Formula; System; Functional; Remark; Result
In-Zn-O in the amorphous phase (In:Zn at. ratio 1:1); "O atom (bonded to 3 In and 1 Zn; 3.54 Å from the defect) at interstitial H (charge -1; as a hydroxyl; nearest metals In at 2.6 Å, In at 2.6 Å, Zn at 2.7 Å, In at 2.7 Å and In at 2.9 Å)"; DFT (r2SCAN); "such values missed their lab check; a learned potential made the glass; it may ionize in a larger cell; metals trap two of the electrons, and in HSE06 such forms are almost never as stable as charge +1"; "oxygen-17 quadrupolar coupling C_Q 4.14 MHz; asymmetry ηQ of the quadrupole coupling tensor 0.69"
amorphous mixed oxide of indium, gallium and zinc in the atomic proportions 2:1:1; "O atom (bonded to 2 In and 1 Ga; 2.68 Å from the defect) at an O vacancy holding two H (charge 0; as two H on metals; the missing O was bonded to 2 Ga and 1 Zn; nearest metals Ga at 1.9 Å, Zn at 1.9 Å, Ga at 2.2 Å, Ga at 2.8 Å and In at 3.6 Å)"; HSE06 on r²SCAN geometries; "such values missed their lab check; a learned potential made the glass; includes a lasting rearrangement of the glass"; oxygen-17 quadrupolar coupling C_Q 5.85 MHz
InGaZnO₄ in the amorphous state; O atom (bonded to 1 In and 2 Ga at 1.83 to 2.15 Å), melt-quench model no. 6, without defects; LAK on r²SCAN geometries; "such values missed their lab check; a learned potential made the glass"; oxygen-17 quadrupolar coupling C_Q 4.93 MHz
amorphous mixed oxide of indium, gallium and zinc in the atomic proportions 4:2:3; O atom (bonded to 2 In and 1 Ga at 1.86 to 2.19 Å), melt-quench model no. 6, without defects; HSE06 on r²SCAN geometries; "such values missed their lab check; a learned potential made the glass"; oxygen-17 quadrupolar coupling C_Q 4.37 MHz
amorphous mixed oxide of indium, gallium and zinc in the atomic proportions 5:1:3; "O atom (bonded to 1 In, 1 Ga and 2 Zn; 2.86 Å from the defect) at an O vacancy (charge 0; the missing O was bonded to 2 In, 1 Ga and 1 Zn; nearest metals Ga at 1.8 Å, In at 2.1 Å, In at 2.1 Å, Zn at 2.5 Å and Ga at 3.5 Å)"; DFT (r2SCAN); "such values missed their lab check; a learned potential made the glass"; "oxygen-17 quadrupolar coupling C_Q -3.27 MHz; asymmetry ηQ of the quadrupole coupling tensor 0.27"
amorphous mixed oxide of indium, gallium and zinc in the atomic proportions 2:1:2; "O atom (bonded to 1 In, 1 Ga and 1 Zn; 3.13 Å from the defect) at interstitial H (charge -1; as H on metal; nearest metals Zn at 1.8 Å, In at 1.9 Å, Zn at 2.4 Å, In at 3.3 Å and Zn at 3.4 Å)"; LAK on r²SCAN geometries; "such values missed their lab check; a learned potential made the glass; usually not the lowest form at this charge"; oxygen-17 quadrupolar coupling C_Q 4.01 MHz
amorphous mixed oxide of indium, gallium and zinc in the atomic proportions 1:3:2; "O atom (neighbours Ga at 1.86 Å (which has 3 O), Zn at 2.08 Å (4 O), In at 2.29 Å (6 O), In at 2.47 Å (6 O); 2.44 Å from the defect) at an O vacancy holding one H (charge +1; as H on metal; the missing O was bonded to 1 In and 3 Ga; nearest metals Ga at 1.6 Å, Ga at 2.3 Å, In at 2.4 Å, Ga at 2.5 Å and Ga at 3.1 Å)"; LAK on r²SCAN geometries; "such values missed their lab check; a learned potential made the glass"; "oxygen-17 quadrupolar coupling C_Q -1.34 MHz; asymmetry ηQ of the quadrupole coupling tensor 0.72"
amorphous mixed oxide of indium, gallium and zinc in the atomic proportions 2:1:3; "O atom (bonded to 2 In and 2 Zn; 2.92 Å from the defect) at an O vacancy holding one H (charge +1; as H on metal; the missing O was bonded to 2 In and 2 Zn; nearest metals In at 1.9 Å, Zn at 1.9 Å, In at 2.4 Å, Zn at 2.4 Å and Zn at 3.7 Å)"; DFT (r2SCAN); "such values missed their lab check; a learned potential made the glass"; "oxygen-17 quadrupolar coupling C_Q -3.46 MHz; asymmetry ηQ of the quadrupole coupling tensor 0.75"
Ga-Zn-O in the amorphous phase (Ga:Zn at. ratio 5:1); "O atom (bonded to 3 Ga; 3.37 Å from the defect) at interstitial H (charge +1; as a hydroxyl; nearest metals Ga at 2.5 Å, Ga at 2.5 Å, Zn at 2.5 Å, Zn at 2.5 Å and Ga at 2.6 Å)"; LAK on r²SCAN geometries; "such values missed their lab check; a learned potential made the glass; includes a lasting rearrangement of the glass"; oxygen-17 quadrupolar coupling C_Q 3.03 MHz
In-Ga-O in the amorphous phase (In:Ga at. ratio 2:1); "O atom (bonded to 3 In and 1 Ga; 3.12 Å from the defect) at an O vacancy (charge 0; the missing O was bonded to 2 In and 1 Ga; nearest metals In at 1.7 Å, In at 1.7 Å, Ga at 2.6 Å, Ga at 3.1 Å and Ga at 3.3 Å)"; LAK on r²SCAN geometries; "such values missed their lab check; a learned potential made the glass; it may ionize in a larger cell"; oxygen-17 quadrupolar coupling C_Q -2.53 MHz
In₂O₃ in the amorphous state; "O atom (bonded to 4 In; 2.66 Å from the defect) at an O vacancy (charge 0; the missing O was bonded to 4 In; nearest metals In at 1.6 Å, In at 2.1 Å, In at 2.1 Å and In at 2.7 Å)"; HSE06 on r²SCAN geometries; "such values missed their lab check; a learned potential made the glass; it may ionize in a larger cell"; oxygen-17 quadrupolar coupling C_Q 1.69 MHz
amorphous In-Ga-Zn oxide (In:Ga:Zn = 10:1:1); "O atom (bonded to 4 In; 3.02 Å from the defect) at an O vacancy (charge +2; the missing O was bonded to 4 In; nearest metals In at 2.3 Å, In at 2.4 Å, In at 2.4 Å, In at 2.8 Å and In at 3.4 Å)"; LAK on r²SCAN geometries; "such values missed their lab check; a learned potential made the glass"; oxygen-17 quadrupolar coupling C_Q 1.70 MHz
amorphous In-Ga-Zn oxide (In:Ga:Zn = 1:2:1); "O atom (bonded to 1 In and 2 Ga; 3.62 Å from the defect) at an O vacancy holding one H (charge -1; as H on metal; the missing O was bonded to 1 Ga and 3 Zn; nearest metals Zn at 1.7 Å, Zn at 1.8 Å, Zn at 2.3 Å, Ga at 2.8 Å and In at 3.5 Å)"; DFT (r2SCAN); "such values missed their lab check; a learned potential made the glass; metals trap two of the electrons, and in HSE06 such forms are almost never as stable as charge +1"; "oxygen-17 quadrupolar coupling C_Q 5.39 MHz; asymmetry ηQ of the quadrupole coupling tensor 0.34"
amorphous mixed oxide of indium, gallium and zinc in the atomic proportions 1:1:2; O atom (bonded to 1 In, 1 Ga and 2 Zn at 1.92 to 2.19 Å), melt-quench model no. 1, without defects; HSE06 on r²SCAN geometries; "such values missed their lab check; a learned potential made the glass"; oxygen-17 quadrupolar coupling C_Q 2.50 MHz
amorphous mixed oxide of indium, gallium and zinc in the atomic proportions 2:2:1; O atom (bonded to 1 In and 2 Ga at 1.88 to 2.13 Å), melt-quench model no. 1, without defects; r²SCAN with semicore states; "such values missed their lab check; a learned potential made the glass"; oxygen-17 quadrupolar coupling C_Q 5.14 MHz
In-Ga-O in the amorphous phase (In:Ga at. ratio 1:1); "O atom (bonded to 2 In and 2 Ga; 2.82 Å from the defect) at an O vacancy holding one H (charge -1; as H on metal; the missing O was bonded to 3 In; nearest metals In at 1.7 Å, In at 1.9 Å, In at 2.4 Å, Ga at 3.4 Å and In at 3.4 Å)"; HSE06 on r²SCAN geometries; "such values missed their lab check; a learned potential made the glass; metals trap two of the electrons, and in HSE06 such forms are almost never as stable as charge +1"; oxygen-17 quadrupolar coupling C_Q 3.21 MHz